First-principles data

Q: What does r2SCAN meta-GGA give for Ga2 Pt8 Ta1 [C2/m]?
A: The colour CIELAB (L*) is 79, the colour CIELAB (a*) is 0.00, the colour CIELAB (b*) is -1 and the colour CIELAB (C*) is 1.

Q: What does r2SCAN meta-GGA give for BaPdAuGa2 [P4/nmm]?
A: The shear modulus is 21.8 GPa, the Young's modulus is 59.1 GPa, the Poisson ratio is 0.36, the density is 8.74 g/cm³, the hydrostatic bulk modulus is 68.8 GPa and the universal anisotropy index is 0.97.